isolated slab with 8 metal-atom layers built from bulk ferroelectric Pca21 HfO<sub>2</sub> in the (011) orientation, polar c direction, ε<sub>∥</sub> = +1.5% (biaxial), each 38 Å² cell carrying 1 extra OH⁻ on its positive surface and 1 extra H⁺ on its negative surface
functional: one-shot HSE06 on r²SCAN+rVV10 orbitals and geometries
remark: not checked against measurements
surface energy (mean of both faces, relative to the equally strained crystal and free H2O at 0 K): 1.15 J/m2
energy relative to the bulk monoclinic (P21/c) phase without strain and free H2O at 0 K: 431.2 meV per cation
energy of the equally strained crystal that it was cut from relative to the bulk monoclinic (P21/c) phase without strain: 87.1 meV per cation
energy change from the bare film (per pair of charges put on the faces, taking up H2O, negative if favorable): -2.448 eV

freestanding (110)-oriented tetragonal ZrO<sub>2</sub> (P42/nmc) thin film with a thickness of 8 cation layers, Miller indices refer to a 3.6 × 3.6 × 5.2 Å cell, 2 O per 26 Å² cell on each surface replaced by 2 F each
functional: r²SCAN on r²SCAN+rVV10 geometries
remark: not checked against measurements; it may have no barrier to the lower form; only metastable
surface energy (mean of both faces, relative to the crystal and free HF and H2O at 0 K): -1.48 J/m2
energy relative to the bulk monoclinic (P21/c) phase and free HF and H2O at 0 K: -225.3 meV per cation
energy change from the bare film (per O replaced by 2 F, taking up HF and giving off H2O, negative if favorable): -2.684 eV
magnitude of the difference between its faces' vacuum levels: 0.00 eV

unsupported (-111) nanosheet comprising 5 cationic layers of m-Hf<sub>0.5</sub>Zr<sub>0.5</sub>O<sub>2</sub> (P21/c), alternating Hf and Zr planes, -3% biaxial strain, clean surfaces
functional: one-shot HSE06 on r²SCAN+rVV10 orbitals and geometries
remark: not checked against measurements
surface energy (mean of both faces, relative to the equally strained crystal): 0.96 J/m2
energy relative to the bulk monoclinic (P21/c) phase without strain: 343.7 meV per cation
energy of the equally strained crystal that it was cut from relative to the bulk monoclinic (P21/c) phase without strain: 96.2 meV per cation